Crystal & System & Theory & Remark & Result \\
\hline
intermediate in the aqueous cleavage of the Si-O bond of Si-OH at a corner of the cube Si8O12, whose other corners bear H (a cluster model of SiO2) by F⁻ & 3 further explicit waters, etchant at 1 mol/L, associative path; at this point: adduct & B3LYP-D4/C-PCM & - & internuclear distance of the scissile Si–O bond to the leaving group 1.685 Å; new Si–F bond length 1.754 Å; angle subtended at the central atom by the added group and the leaving group 88 ° \\
GaAs & F atom occupying an As lattice site (F_As), spin-polarized, total moment 0 μB at charge state +2 and 1 μB at charge state +1 & HISS & one charge is never the lowest (negative U); such barriers missed their lab check, and real ones can be far lower & classical hole-capture energy barrier from the crossing of the configuration-coordinate curves, initial charge +1 0.07 eV; Marcus-theory energy barrier to hole capture, initial charge +1 0.13 eV \\
clean GaN(0001)-(2×2) with Ga adatoms & reaction AsH3(g) → AsH2* + H* (dissociative adsorption; AsH2 goes to the Ga rest atom and H to the Ga adatom) at an adatom and the nearest rest atom (bare Ga and bare Ga), 1.05 nm² slab cell & transition-state theory on rev-vdW-DF2//r2SCAN+rVV10 & r2SCAN+rVV10 missed its lab check on barriers & log10 r (r in s⁻¹ per free site), from the gas phase at 1 Torr and 700 °C 3.8; log10 r (r in s⁻¹ per free site), from the gas phase at 1 Torr and 900 °C 3.7; log10 r (r in s⁻¹ per free site), from the gas phase at 1 Torr and 1100 °C 3.6; log10 k_ads→TS (k in s⁻¹) at 700 °C 10.6; log10 k_ads→TS (k in s⁻¹) at 900 °C 11.0; log10 k_ads→TS (k in s⁻¹) at 1100 °C 11.3 \\
bare cubic TaN(100), distorted & C atom (bonded to H, 2 C and Ru; one of 6 alike) of intact adsorbed Ru(EtCp)2, coverage 0.65 per nm² & r2SCAN ΔSCF on r2SCAN+rVV10 geometries & not checked against measurements; the thin slab distorts; the surface is metastable, as it has a lower form; a lower magnetic state wasn't used; partly dissociated, with a bond stretched by over 18%; the slab is probably too thin, so it may be 0.4 eV off; a bond of the surface opens; a charge-transfer final state, so the main line may lie higher & core-level C 1s binding-energy shift (relative to C bonded to H, 2 C and Ru in gaseous Ru(EtCp)2, a mean over 6 such atoms, after adding the adsorbate-free surface's work function) -1.89 eV; final-state (screening) part of the C 1s shift (relative to C bonded to H, 2 C and Ru in gaseous Ru(EtCp)2, a mean over 6 such atoms, after adding the adsorbate-free surface's work function) -1.94 eV \\